## amorphous InGaZnO₄, In atom (with a share of the trapped electrons; neighbours O at 2.14, 2.17, 2.19, 2.21 and 2.24 Å; nearest metal Ga at 2.74 Å; 4.63 Å from the defect) at interstitial H (charge -1; as a hydroxyl; nearest metals Ga at 2.5 Å, Ga at 2.7 Å, In at 2.8 Å, Ga at 3.2 Å and Zn at 3.2 Å)
DFT (r2SCAN) results
remark: a learned potential made the glass; it may ionize in a larger cell; metals trap two of the electrons, and in HSE06 such forms are almost never as stable as charge +1; includes a lasting rearrangement of the glass
increase in s-electron count within the atomic sphere relative to the same atom without the defect: 0.06